{"compound": "Ir_4 on NH-terminated TiN(111), NH filling every site of the next N layer", "system": "most stable configuration found, no reaction with the surface", "method": "RPBE", "remark": "the same calculation in r2SCAN+rVV10 missed its lab check; a much lower form counts as reacted only by a slightly stretched bond; rests on an intact structure that is metastable against reacting with the surface; an idealized termination", "detachment energy of one atom to an isolated adatom [eV]": 2.05}